Computed values

SrIr₃Ge₂ (space group P6/mmm)
functional: DFT-r2SCAN
real permittivity ε′ at 633 nm: -4.4
imaginary part of the dielectric constant at a wavelength of 633 nm: 14

Ba2AgGa2 (space group C2/m)
functional: DFT-r2SCAN
real permittivity ε′ at 633 nm: -4.7
imaginary part of the dielectric constant at a wavelength of 633 nm: 13

BaNi₄Sb₁₂ (space group Im-3)
functional: DFT-r2SCAN
real permittivity ε′ at 633 nm: 0.64
imaginary part of the dielectric constant at a wavelength of 633 nm: 24

Mg₄NbRh₅ (space group P4/mmm)
functional: DFT-r2SCAN
real permittivity ε′ at 633 nm: -1.8
imaginary part of the dielectric constant at a wavelength of 633 nm: 17

BiTiS₂ (space group P3m1)
functional: r2SCAN+rVV10
real permittivity ε′ at 633 nm: -1.6
imaginary part of the dielectric constant at a wavelength of 633 nm: 9.6

Sc2CoPd (space group P4/mmm)
functional: DFT-r2SCAN
real permittivity ε′ at 633 nm: -0.09
imaginary part of the dielectric constant at a wavelength of 633 nm: 11

TaVIr₂ (space group P4/mmm)
functional: DFT-r2SCAN
real permittivity ε′ at 633 nm: 8.6
imaginary part of the dielectric constant at a wavelength of 633 nm: 22

SmPdGa (space group Pnma)
functional: DFT-r2SCAN
real permittivity ε′ at 633 nm: -4.6
imaginary part of the dielectric constant at a wavelength of 633 nm: 14

ZrWRh6 (space group P4/mmm)
functional: DFT-r2SCAN
real permittivity ε′ at 633 nm: 2.2
imaginary part of the dielectric constant at a wavelength of 633 nm: 46

La2PdAl3 (space group P63/mmc)
functional: DFT-r2SCAN
real permittivity ε′ at 633 nm: -2.4
imaginary part of the dielectric constant at a wavelength of 633 nm: 26

Nb₃BAs (space group Cmcm)
functional: DFT-r2SCAN
real permittivity ε′ at 633 nm: 2.3
imaginary part of the dielectric constant at a wavelength of 633 nm: 22

SrIn₂Sn₆ (space group Cmmm)
functional: DFT-r2SCAN
real permittivity ε′ at 633 nm: -24
imaginary part of the dielectric constant at a wavelength of 633 nm: 24

CaY₂Cu₆ (space group P6/mmm)
functional: DFT-r2SCAN
real permittivity ε′ at 633 nm: -12
imaginary part of the dielectric constant at a wavelength of 633 nm: 9.8

Mg4CuAg3 (space group P4/mmm)
functional: DFT-r2SCAN
real permittivity ε′ at 633 nm: -14
imaginary part of the dielectric constant at a wavelength of 633 nm: 22

ScMgAu₂ (space group Fm-3m)
functional: DFT-r2SCAN
real permittivity ε′ at 633 nm: -6.7
imaginary part of the dielectric constant at a wavelength of 633 nm: 5.5

Sr2Pd6P3 (space group P-62m)
functional: DFT-r2SCAN
real permittivity ε′ at 633 nm: 1.8
imaginary part of the dielectric constant at a wavelength of 633 nm: 17